Calculated properties

At the PBEsol level, InGa₃Al₂Sb₆ (C222, No. 21) shows a bulk elastic modulus of 51 GPa.
At the PET-OMat-S (machine-learned potential) level, Li₄MgN₂ (R3̄m, No. 166) shows a bulk elastic modulus of 62 GPa.
According to EAM (force field), W₈Pd (I4/mmm, No. 139) has a bulk elastic modulus of 280 GPa.
At the PBEsol level, ZrPtZnIn (F-43m) shows a bulk elastic modulus of 144 GPa.
At the PBEsol level, Al₅P₂As₂Sb (R3m, No. 160) shows a bulk elastic modulus of 72 GPa.
According to BLYP, Ta₂VMo (Fm3̄m, No. 225) has a bulk elastic modulus of 200 GPa.
At the PBEsol level, MgNbPt₂ (P4/mmm, No. 123) shows a bulk elastic modulus of 176 GPa.
According to PBEsol, LuRhF₆ (R3̄, No. 148) has a bulk elastic modulus of 13 GPa.
At the PBEsol level, KGeSb (R3m, No. 160) shows a bulk elastic modulus of 28 GPa.
At the PET-MAD-S 1.6 (machine-learned potential) level, CuZn₂AlS₄ (I4̄2m, No. 121) shows a bulk elastic modulus of 77 GPa.
At the HSE06 level, La2Rh2AlSi (P4mm) shows a bulk elastic modulus of 66 GPa.
According to PET-OMat-S (machine-learned potential), La₂Ga₂TeSe₃ (Pm, No. 6) has a bulk elastic modulus of 54 GPa.
At the optB88-vdW level, GeBi₂S₂Te₂ (R3m, No. 160) shows a bulk elastic modulus of 34 GPa.
At the PET-OMat-S (machine-learned potential) level, AgTi₂As₃ (P4̄m2, No. 115) shows a bulk elastic modulus of 105 GPa.
According to SevenNet-l3i5 (machine-learned potential), MnZn₁₂ (Im3̄, No. 204) has a bulk elastic modulus of 68 GPa.
At the MACE-MPA-0 (machine-learned potential) level, CuNb₃O₈ (C2/c, No. 15) shows a bulk elastic modulus of 120 GPa.
According to PBEsol, ZrLiAg (P4/nmm, No. 129) has a bulk elastic modulus of 56 GPa.
According to PBEsol, Ta3Nb5Mo4 (I4/mmm) has a bulk elastic modulus of 219 GPa.
According to PET-OMat-S (machine-learned potential), TiPdGe (F-43m) has a bulk elastic modulus of 135 GPa.
According to PET-MAD-S 1.6 (machine-learned potential), YSc₂InN₄ (P4̄2m, No. 111) has a bulk elastic modulus of 129 GPa.
At the MACE-MPA-0 (machine-learned potential) level, Nb₂RuAl₃ (P6₃/mmc, No. 194) shows a bulk elastic modulus of 142 GPa.
According to HISS+SOC, FrK3I4 (Cmmm) has a bulk elastic modulus of 11 GPa.
According to PET-OMAD-S (machine-learned potential), RbKAuBi (P21/m) has a bulk elastic modulus of 15 GPa.
At the PBEsol level, Al₂B₂P₃As (P3m1, No. 156) shows a bulk elastic modulus of 102 GPa.
According to PET-MAD-S 1.6 (machine-learned potential), V₄PdSi₅ (P4/mmm, No. 123) (remark: doubtful: the cell is unstable against strain in DFT) has a bulk elastic modulus of 162 GPa.
According to rVV10, LuScS2BrCl (Pmm2) has a bulk elastic modulus of 31 GPa.
At the PBEsol level, CaO₃ (Aea2, No. 41) shows a bulk elastic modulus of 79 GPa.
At the HSE06 level, Ti2MoAu (Fm-3m) shows a bulk elastic modulus of 185 GPa.
At the PBEsol level, Cd₃HgS₃Te (R3m, No. 160) shows a bulk elastic modulus of 54 GPa.
According to PET-OMat-S (machine-learned potential), HfPdZn₂ (F4̄3m, No. 216) has a bulk elastic modulus of 126 GPa.
According to rVV10, Ge2S3Te (P3m1) has a bulk elastic modulus of 38 GPa.
At the MACE-MPA-0 (machine-learned potential) level, Ir2CdGa (P4/mmm) (remark: doubtful: it relaxed to a cell whose proportions differ from the given one's by over 8%) shows a bulk elastic modulus of 167 GPa.